Computed values

* In$_{2}$GaAlSb$_{4}$ in P-4m2: PBE+D3 (remark: without LO-TO splitting) highest zone-center phonon frequency 307 cm⁻¹
* Sr$_{2}$ZrTiO$_{6}$ in I4/m: PBEsol energy relative to the Amm2 structure -30.40 meV/atom
* Li$_{2}$TiWO$_{6}$ in P4/m: r²SCAN+rVV10 volume 10.5 Å³ per atom
* ScYO$_{3}$ in R3c: revPBE calculated smallest direct gap 4.731 eV